Computed values

[PBEsol ΔSCF on r²SCAN+rVV10 geometries] bare Ru(0001) surface, surface Ru atom (bonded to 9 Ru, and to Si of the adsorbate; level with the adsorbate-free surface's top heavy atom) beside the adsorbed product of the step SiMe3(NMe2) → SiMe3* + NMe2*, at a coverage of 0.99/nm² (remark: its lab check passed, but had no case like this; the product may have lower forms): core-level Ru 3d5/2 binding energy (from the Fermi level, calibrated to one measured line) = 279.56 eV, core-level Ru 3d5/2 binding-energy shift (relative to the substrate's own line) = -0.43 eV